{"compound": "Pb4SnSeTe4", "space_group": "R-3m", "system": "(11-20) surface, 6.7 Å film", "method": "r2SCAN+rVV10", "surface energy per unit area [J/m²]": 0.6}
{"compound": "BaSiTe3", "space_group": "P-1", "system": "(100) surface, 22.6 Å film", "method": "PBEsol+D3(BJ)", "remark": "doubtful: it includes the strain energy of another functional's geometry", "surface energy per unit area [J/m²]": 0.3}
{"compound": "orthorhombic Cu₂GeSe₃(100)", "space_group": "Cmc2₁", "system": "11.7 Å slab", "method": "r2SCAN+SOC", "remark": "doubtful: it includes the strain energy of another functional's geometry", "surface energy per unit area [J/m²]": 0.2}
{"compound": "half-Heusler NiTiGe(110)", "space_group": "F-43m", "system": "5.9 Å slab", "method": "DFT (PBEsol)", "surface energy per unit area [J/m²]": 2.4}